Calculated properties

When an O atom (bonded to 3 In and 1 Zn; 3.08 Å from the defect) at an O vacancy holding two H (charge +2; as one H on metal and a hydroxyl; the missing O was bonded to 1 In and 2 Zn; nearest metals Zn at 1.7 Å, In at 2.1 Å, Zn at 2.5 Å, In at 3.4 Å and In at 3.5 Å) in a-In-Zn-O (cation ratio In:Zn = 2:1) is calculated with r2SCAN meta-GGA (remark: not checked against measurements; a learned potential made the glass; without the cell's charged background, about 0.2 eV higher per unit of positive charge; with the core hole its sign may differ), the initial-state O 1s core-level shift (CLS) from the mean O binding energy in the defect-free film is 0.36 eV and the initial-state chemical shift of the O 1s XPS binding energy from the same atom's defect-free value is 0.13 eV.
We ran HSE06 hybrid DFT on the N interstitial paired with the C interstitial in Si (spin state with total moment 1 μB for defect charge 0 and 0 μB for defect charge -1) (remark: such barriers missed their lab check, and real ones can be far lower) and found that its classical activation energy for electron capture at charge 0, from the CC diagram is 0.10 eV, its Marcus-theory energy barrier to electron capture, initial charge 0 is 0.10 eV and its Marcus barrier height for hole trapping at the defect with charge -1 is 1.59 eV.
We ran binary-encounter-Bethe (BEB) theory on G0W0 levels//ωB97X-D3(BJ) on gaseous TiCl2(NH2)2 (name: diamidodichlorotitanium) (remark: not checked against measurements) and found that its ⟨σ_ion v⟩ for Maxwellian electrons at kT_e = 2 eV is 3.7e-16 m³/s, its ⟨σ_ion v⟩ for Maxwellian electrons at kT_e = 3 eV is 3.4e-15 m³/s, its ⟨σ_ion v⟩ for Maxwellian electrons at kT_e = 5 eV is 2.3e-14 m³/s and its ⟨σ_ion v⟩ for Maxwellian electrons at kT_e = 10 eV is 1.2e-13 m³/s.
We ran ωB97X-D3(BJ) on the complex between the products TaH3(CH3O)2 and CH3OH of the gas-phase TaH2(CH3O)3 + H2 protolysis (multiplicity: singlet) and found that its entropy relative to the separated reactants at 298 K and 1 bar is -117.9 J/(mol K) and its sum of Hirshfeld atomic charges Σq over the fragment from reactant 1 is -0.01 e.
We ran r2SCAN meta-GGA on a Ga atom (bonded to 5 O; 3.20 Å from the defect) at an O vacancy holding one H (charge -1; as H on metal; the missing O was bonded to 1 In and 2 Ga; nearest metals Ga at 1.6 Å, In at 1.7 Å, Ga at 2.1 Å, Ga at 3.2 Å and Ga at 3.8 Å) in a-In-Ga-O (cation ratio In:Ga = 1:2) (remark: such values missed their lab check; a learned potential made the glass; metals trap two of the electrons, and in HSE06 such forms are almost never as stable as charge +1) and found that its ⁷¹Ga QCC (C_Q) is 16.3 MHz and its electric-field-gradient (EFG) asymmetry η is 0.73.
When an O atom (bonded to 2 Ga and 1 Zn; 2.77 Å from the defect) at an O vacancy holding one H (charge +1; as H on metal; the missing O was bonded to 3 Ga; nearest metals Ga at 1.8 Å, Ga at 1.9 Å, Ga at 2.5 Å, Zn at 3.4 Å and Zn at 3.6 Å) in a-Ga-Zn-O (cation ratio Ga:Zn = 1:2) is calculated with r2SCAN meta-GGA (remark: such values missed their lab check; a learned potential made the glass; includes a lasting rearrangement of the glass), the oxygen-17 quadrupolar coupling C_Q is 5.29 MHz and the electric-field-gradient (EFG) asymmetry η is 0.59.
We ran ωB97M-V/SMD//B3LYP-D4 with 12 explicit outer waters plus a DLPNO-CCSD(T) correction found without them on the aqueous equilibrium [TaO(C2H4NO2)2(OH)(H2O)] ⇌ [TaO(C2H4NO2)2(OH)2]⁻ + H⁺ (ligand, in any protonation state: glycinate) (remark: the same calculation in ωB97M-V/SMD missed its lab check; the method's mean absolute error on like measurements is 1.9 log units) and found that its acid ionization constant (pK_a) at 25 °C is 6.6.
We ran PBEsol on HSE06 geometries on the Li interstitial paired with O-site N in α-quartz SiO2 (charge +1, spin 1/2, about C1 symmetry, nucleus: O with 2 Si at 1.59 to 1.62 Å, 2.71 Å from the atom with the most spin) and found that its isotropic hyperfine interaction with the oxygen-17 nucleus is -3.78 MHz, its anisotropic part b of the ¹⁷O hyperfine interaction (A∥ = a_iso + 2b) is -5.50 MHz, its ¹⁷O quadrupole coupling constant is -4.76 MHz and its integrated spin magnetization in the atom's Voronoi volume is 0.032 electrons.
We ran HSE06 + one-dimensional multiphonon theory on O-site Te in ZnO (spin state with total moment 0 μB for defect charge +6 and 1 μB for defect charge +5) (remark: the same atoms are lower as another defect; it has rearranged away from the named sites; one charge is never the lowest (negative U); an unsure charge correction; one vibration describes it poorly; from an extrapolated curve; other routes probably dominate; such values missed their lab check badly, and real capture can be far faster) and found that its electron-capture cross section of the +6 charge state at 300 K, direct multiphonon process is 2.5e-18 cm², its electron-capture cross section of the +6 charge state at 150 K, direct multiphonon process is 3.2e-21 cm², its electron-capture cross section of the +6 charge state at 450 K, direct multiphonon process is 2.4e-17 cm², its electron trapping coefficient at 300 K via direct multiphonon emission, trap charge state +6 prior to capture is 5.8e-11 cm³/s and its activation energy of the electron capture cross-section near 300 K, charge state +6 is 0.18 eV.
When thermal ALD of NiAl on Al-terminated NiAl(100) from Ni(EtCp)2, then Al(C2H5)3 (doses: 10 Pa for 2 s then 100 Pa for 10 s, with 5 s purges) is calculated with a mean-field microkinetic model on RPBE//rev-vdW-DF2 (worse than guessing on published processes) (remark: this model missed its lab check; the model has no sink for the precursor's carbon, so any that stays limits growth; no growth of NiAl, with solid Al4C3 favoured; that may be false, as this functional puts deposition too far uphill; the co-reactant alone keeps depositing its own metal; not yet steady), the net GPC (Al, 200 °C) is 0.84 atoms/nm² and the net GPC (Ni, 200 °C) is 0.00 atoms/nm².
We ran PBEsol on r²SCAN+rVV10 geometries on PbTiO3 with the perovskite structure ((111) thin film under 0% biaxial strain, SG Cm, pseudocubic a ≤ b ≤ c) (remark: this method missed its lab check) and found that its ε∞ along a is 7.55, its ion-clamped dielectric constant along b is 7.55 and its clamped-ion dielectric constant in the c direction is 7.10.
When a Ga atom (with a share of the trapped electrons; neighbours O at 1.88, 1.91 and 1.92 Å; nearest metal In at 2.65 Å; 3.42 Å from the defect) at interstitial H (charge -1; as a hydroxyl; nearest metals In at 2.4 Å, Ga at 2.4 Å, In at 2.6 Å, In at 2.6 Å and In at 3.1 Å) in amorphous In-Ga oxide (In:Ga = 2:1) is calculated with HSE06 ΔSCF on r²SCAN geometries (remark: not checked against measurements; a learned potential made the glass; metals trap two of the electrons, and in HSE06 such forms are almost never as stable as charge +1; includes a lasting rearrangement of the glass; without the cell's charged background, about 0.2 eV higher per unit of positive charge), the ΔEB(Ga 2p) with respect to the pristine-film Ga average is -0.60 eV.